First-principles data

According to r2SCAN, Cu1 Ga3 Ti2 (Cm, No. 8) has an electron occupation of the 4p subshell per gallium atom of 2.5 and an occupied Ga 4p band centre relative to EF of -3.74 eV.
At the r2SCAN level, C1 Sc2 Se1 (R-3m, No. 166) shows an electron occupation of the 3d subshell per scandium atom of 1.7, an electron occupation of the 2p subshell per carbon atom of 3.6, an occupied C 2p band centre relative to EF of -1.76 eV, an electron occupation of the 4p subshell per selenium atom of 4.8 and an occupied Se 4p band centre relative to EF of -3.60 eV.
At the r2SCAN level, Ba2 Ge1 Pt6 Sn1 (C2/m, No. 12) shows an electron occupation of the 5p subshell per barium atom of 6.0, an occupied Ba 5p band centre relative to EF of -13.36 eV, an electron occupation of the 5d subshell per platinum atom of 9.2, an occupied Pt 5d band centre relative to EF of -3.09 eV, an electron occupation of the 5s subshell per tin atom of 1.4 and an occupied Sn 5s band centre relative to EF of -8.36 eV.
At the r²SCAN+rVV10 level, C₁₆H₂₈N₂O₅ (P1, No. 1) shows an electron occupation of the 2p subshell per nitrogen atom of 3.0 and a N 2p-band center vs. VBM (occupied states) of -4.73 eV.
According to r2SCAN, Ca5 Ga2 N4 (Cmce, No. 64) has an electron occupation of the 4s subshell per gallium atom of 1.1, an occupied Ga 4s band centre relative to EF of -6.77 eV, an electron occupation of the 4p subshell per gallium atom of 1.7, an occupied Ga 4p band centre relative to EF of -2.90 eV, an electron occupation of the 2p subshell per nitrogen atom of 4.7 and an occupied N 2p band centre relative to EF of -2.45 eV.
At the r²SCAN+U level, Ag4NiTeO6 (P-1) shows an electron occupation of the 5p subshell per tellurium atom of 1.3, a Te 5p-band center vs. VBM (occupied states) of -6.42 eV, an electron occupation of the 2p subshell per oxygen atom of 5.1 and an O 2p-band center vs. VBM (occupied states) of -3.74 eV.
According to r2SCAN, Mn2 S4 Zr1 (P4₁22, No. 91) has an electron occupation of the 3d subshell per manganese atom of 5.3, a Mn 3d-band center vs. VBM (occupied states) of -2.91 eV, an electron occupation of the 4d subshell per zirconium atom of 2.5, an electron occupation of the 3p subshell per sulfur atom of 4.9 and a S 3p-band center vs. VBM (occupied states) of -3.31 eV.
According to r2SCAN, Au8 Sr3 (Immm, No. 71) has an electron occupation of the 5d subshell per gold atom of 9.8 and an occupied Au 5d band centre relative to EF of -4.31 eV.
According to r²SCAN+rVV10, Ac1 Cl18 K1 Nb6 (R3, No. 146) has an electron occupation of the 3p subshell per potassium atom of 6.0, a K 3p-band center vs. VBM (occupied states) of -14.22 eV, an electron occupation of the 6d subshell per actinium atom of 1.5, an electron occupation of the 5f subshell per actinium atom of 0.4, an Ac 5f-band center vs. VBM (occupied states) of -3.59 eV and an electron occupation of the 4d subshell per niobium atom of 3.8.
At the r2SCAN level, Al5 Zn1 (Cm, No. 8) shows an electron occupation of the 3d subshell per zinc atom of 9.9, an occupied Zn 3d band centre relative to EF of -7.94 eV, an electron occupation of the 3p subshell per aluminum atom of 2.2 and an occupied Al 3p band centre relative to EF of -4.59 eV.
According to r2SCAN, Sc2 Se4 Sn1 (Cmcm, No. 63) has an electron occupation of the 3d subshell per scandium atom of 1.6, an electron occupation of the 5s subshell per tin atom of 1.9, a Sn 5s-band center vs. VBM (occupied states) of -5.77 eV, an electron occupation of the 5p subshell per tin atom of 1.6, an electron occupation of the 4p subshell per selenium atom of 4.7 and a Se 4p-band center vs. VBM (occupied states) of -2.80 eV.
According to r²SCAN+rVV10, LiCuCl4 (P21/c) has an electron occupation of the 3d subshell per copper atom of 9.2, a Cu 3d-band center vs. VBM (occupied states) of -2.67 eV, an electron occupation of the 3p subshell per chlorine atom of 5.4 and a Cl 3p-band center vs. VBM (occupied states) of -1.77 eV.
According to r2SCAN, Ag4 La1 Y1 (Cmmm, No. 65) has an electron occupation of the 5d subshell per lanthanum atom of 2.6, an occupied La 5d band centre relative to EF of -2.24 eV, an electron occupation of the 4f subshell per lanthanum atom of 0.1, an occupied La 4f band centre relative to EF of -2.52 eV, an electron occupation of the 4d subshell per yttrium atom of 2.1 and an occupied Y 4d band centre relative to EF of -2.10 eV.
According to r2SCAN, Co2 In1 La6 (Immm, No. 71) has an electron occupation of the 5d subshell per lanthanum atom of 2.3, an occupied La 5d band centre relative to EF of -1.37 eV, an electron occupation of the 4f subshell per lanthanum atom of 0.2, an occupied La 4f band centre relative to EF of -1.16 eV, an electron occupation of the 3d subshell per cobalt atom of 7.9 and an occupied Co 3d band centre relative to EF of -1.54 eV.
According to r2SCAN, Al3 Ca4 Ga1 (Pmm2, No. 25) has an electron occupation of the 4s subshell per gallium atom of 1.4, an occupied Ga 4s band centre relative to EF of -6.06 eV, an electron occupation of the 4p subshell per gallium atom of 2.9, an occupied Ga 4p band centre relative to EF of -1.72 eV, an electron occupation of the 3p subshell per aluminum atom of 2.9 and an occupied Al 3p band centre relative to EF of -1.71 eV.
According to r²SCAN+U, Np1 O6 V2 (C2/m, No. 12) has an electron occupation of the 2p subshell per oxygen atom of 4.8 and an O 2p-band center vs. VBM (occupied states) of -3.85 eV.
According to r2SCAN, Ga2 Hf1 Ni1 (I4mm, No. 107) has an electron occupation of the 5d subshell per hafnium atom of 3.1, an occupied Hf 5d band centre relative to EF of -3.03 eV, an electron occupation of the 3d subshell per nickel atom of 8.8, an occupied Ni 3d band centre relative to EF of -2.64 eV, an electron occupation of the 4s subshell per gallium atom of 1.0 and an occupied Ga 4s band centre relative to EF of -7.51 eV.
According to r2SCAN, Ba1 Ca1 La2 Rh1 (P4/mmm, No. 123) has an electron occupation of the 4d subshell per rhodium atom of 8.4 and an occupied Rh 4d band centre relative to EF of -2.69 eV.
According to r2SCAN, Ga3 Sc1 Zn2 (Cmmm, No. 65) has an electron occupation of the 3d subshell per scandium atom of 2.2, an occupied Sc 3d band centre relative to EF of -2.06 eV, an electron occupation of the 3d subshell per zinc atom of 9.9, an occupied Zn 3d band centre relative to EF of -7.84 eV, an electron occupation of the 4s subshell per gallium atom of 1.3 and an occupied Ga 4s band centre relative to EF of -6.47 eV.
At the r2SCAN level, AcGa3(BO3)4 (R32) shows an electron occupation of the 4s subshell per gallium atom of 0.5, a Ga 4s-band center vs. VBM (occupied states) of -6.73 eV, an electron occupation of the 4p subshell per gallium atom of 0.8, a Ga 4p-band center vs. VBM (occupied states) of -4.58 eV, an electron occupation of the 6d subshell per actinium atom of 1.0 and an Ac 6d-band center vs. VBM (occupied states) of -3.19 eV.
At the r2SCAN level, Ac1 Cd1 O1 Sb1 (P4/nmm, No. 129) shows an electron occupation of the 5s subshell per antimony atom of 1.7, a Sb 5s-band center vs. VBM (occupied states) of -9.30 eV, an electron occupation of the 5p subshell per antimony atom of 4.2, a Sb 5p-band center vs. VBM (occupied states) of -2.33 eV, an electron occupation of the 2p subshell per oxygen atom of 4.7 and an O 2p-band center vs. VBM (occupied states) of -3.83 eV.
At the r2SCAN level, Au6 In2 Si1 (R-3m, No. 166) shows an electron occupation of the 3p subshell per silicon atom of 3.1 and an occupied Si 3p band centre relative to EF of -4.86 eV.
According to r2SCAN, RbTl2F8 (C2/m) has an electron occupation of the 4p subshell per rubidium atom of 6.0, a Rb 4p-band center vs. VBM (occupied states) of -5.98 eV, an electron occupation of the 6s subshell per thallium atom of 0.6, a Tl 6s-band center vs. VBM (occupied states) of -4.37 eV, an electron occupation of the 6p subshell per thallium atom of 0.5 and a Tl 6p-band center vs. VBM (occupied states) of -2.31 eV.
At the r2SCAN level, Ba2 O9 Ru3 (I23, No. 197) shows an electron occupation of the 5p subshell per barium atom of 5.9, an occupied Ba 5p band centre relative to EF of -11.89 eV, an electron occupation of the 4d subshell per ruthenium atom of 5.7, an occupied Ru 4d band centre relative to EF of -4.40 eV, an electron occupation of the 2p subshell per oxygen atom of 4.9 and an occupied O 2p band centre relative to EF of -3.84 eV.
At the r2SCAN level, Ba1 La2 Mn6 Si6 (I4/mmm, No. 139) shows an electron occupation of the 5p subshell per barium atom of 6.0, an occupied Ba 5p band centre relative to EF of -13.27 eV, an electron occupation of the 5d subshell per lanthanum atom of 2.3, an occupied La 5d band centre relative to EF of -2.92 eV, an electron occupation of the 4f subshell per lanthanum atom of 0.2 and an occupied La 4f band centre relative to EF of -2.00 eV.
At the r2SCAN level, Ag1 Bi1 Pd2 (Fm-3m, No. 225) shows an electron occupation of the 6p subshell per bismuth atom of 3.3 and an occupied Bi 6p band centre relative to EF of -3.93 eV.
According to r²SCAN+U, Au2 Cu1 Mn1 O6 (C2/c, No. 15) has an electron occupation of the 2p subshell per oxygen atom of 5.0 and an O 2p-band center vs. VBM (occupied states) of -3.92 eV.
At the r²SCAN+rVV10 level, Ba1 Ga1 Rh1 Sr1 (R3m, No. 160) shows an electron occupation of the 5p subshell per barium atom of 6.0, an occupied Ba 5p band centre relative to EF of -14.16 eV, an electron occupation of the 4d subshell per rhodium atom of 8.7, an occupied Rh 4d band centre relative to EF of -2.29 eV, an electron occupation of the 4s subshell per gallium atom of 1.5 and an occupied Ga 4s band centre relative to EF of -6.55 eV.
According to r2SCAN, As1 Ce1 S1 (Pnma, No. 62) has an electron occupation of the 5d subshell per cerium atom of 1.9, an electron occupation of the 4f subshell per cerium atom of 1.2, an occupied Ce 4f band centre relative to EF of -0.43 eV, an electron occupation of the 4s subshell per arsenic atom of 1.7, an occupied As 4s band centre relative to EF of -10.85 eV and an electron occupation of the 4p subshell per arsenic atom of 3.3.
At the r2SCAN level, Hf1 Mn2 Ti1 (P4/mmm, No. 123) shows an electron occupation of the 5d subshell per hafnium atom of 3.2, an occupied Hf 5d band centre relative to EF of -2.06 eV, an electron occupation of the 3d subshell per titanium atom of 3.0, an occupied Ti 3d band centre relative to EF of -1.59 eV, an electron occupation of the 3d subshell per manganese atom of 5.7 and an occupied Mn 3d band centre relative to EF of -2.37 eV.
According to r2SCAN, Ga1 Ni1 V2 (P4/mmm, No. 123) has an electron occupation of the 4p subshell per gallium atom of 2.7 and an occupied Ga 4p band centre relative to EF of -3.30 eV.
According to r2SCAN, Ru1 Si2 Ti1 Y2 (P-4m2, No. 115) has an electron occupation of the 3p subshell per silicon atom of 3.1 and an occupied Si 3p band centre relative to EF of -2.74 eV.